crystal & space group & theory & result \\
\hline
Na$_4$P$_2$S$_6$ & C2/m & DFT-r2SCAN & elastic constant (C46) 1.2 GPa \\
Rh$_5$HfY$_2$B$_2$ & P4/mbm & DFT-r2SCAN & mean Bader charge (Y) 1.71 e; mean Bader charge (Hf) 1.61 e; mean Bader charge (Rh) -0.92 e; mean Bader charge (B) -0.21 e \\
Cs2NaNdBr6 & Fm-3m & r2SCAN+rVV10 & nearest neighbours (Na–Br) 2.83 Å; nearest neighbours (Nd–Br) 2.86 Å; nearest neighbours (Cs–Br) 4.02 Å \\
V$_2$OF$_5$ & C2 & DFT-HSE06 & calculated band gap 2.8 eV \\
AuNiMn$_2$N & P4/mmm & DFT-r2SCAN & resistivity times mean free path along worst axis 42.3 ×10⁻¹⁶ Ω m² \\
MgLa$_3$Ba$_3$Te$_8$ & R-3m & r2SCAN+rVV10 & permittivity at 633 nm (ε1) 6.8; permittivity at 633 nm (ε2) 0.34 \\
ZnBaOSe & P3m1 & DFT-HSE06 & calculated least direct gap 2.95 eV; calculated band gap with spin-orbit coupling 2.82 eV; calculated least direct gap with spin-orbit coupling 2.82 eV \\
CuSb & Cmcm & DFT-r2SCAN & nearest neighbours (Cu–Cu) 2.54 Å; nearest neighbours (Cu–Sb) 2.64 Å \\
TaSrCsO$_4$ & P2$_1$/m & r2SCAN shifted to the HSE06 gap & refractive index at long wavelengths 1.69; electronic permittivity 2.86; refractive index at 589 nm 1.71; birefringence at long wavelengths 0.058; birefringence at 589 nm 0.061; Abbe number 46 \\
Ti$_6$KS$_8$ & P-3 & DFT-r2SCAN & calculated band gap 0.0 eV \\
InFe$_6$Y$_{12}$ & Im-3 & r2SCAN with spin–orbit coupling & spin magnetisation 0.22 T \\
HgCd2O2Cl2 & C2/m & DFT-r2SCAN & distance to the next valence band 0.15 eV \\